First-principles data

Crystal & Space group & Functional & Remark & Heat of formation [eV atom⁻¹] \\
\hline
intermetallic Ir$_{2}$Rh$_{4}$Al$_{3}$Cd$_{3}$ & Pmmm & r²SCAN+SOC & doubtful: it includes the strain energy of another functional's geometry & -0.60 \\
AgAlZr$_{2}$O$_{6}$ (silver aluminum zirconium oxide) & Pmm2 & r²SCAN & - & -2.83 \\
intermetallic Zr$_{2}$CuAu$_{3}$ & P4mm & HSE06 & doubtful: it includes the strain energy of another functional's geometry & -0.49 \\
Al$_{2}$Ga$_{3}$N$_{2}$As$_{3}$ & Cm & HSE06 & doubtful: it includes the strain energy of another functional's geometry & -0.45 \\
CaAu4In2 & I4/mmm & PBEsol & - & -0.43 \\
GaAl3N2P2 & P3m1 & PBEsol & - & -0.54 \\
W2VCo2Si4 & P3m1 & optB86b-vdW & doubtful: it includes the strain energy of another functional's geometry & -0.08 \\
ScAgSe$_{2}$ (scandium silver selenide) & P3m1 & PBEsol & - & -1.06 \\
Pt$_{6}$GeSi$_{2}$ & Fmmm & WC & doubtful: it includes the strain energy of another functional's geometry & -0.62 \\
WTi$_{3}$CN$_{2}$ & Imm2 & revTPSS & doubtful: it includes the strain energy of another functional's geometry & -1.14 \\
intermetallic Ag$_{4}$Au$_{5}$Zn & P2/m & BEEF-vdW & doubtful: it includes the strain energy of another functional's geometry & -0.06 \\
intermetallic Rh$_{5}$RuAl$_{6}$ & Cmmm & vdW-DF-C09 & - & -1.04 \\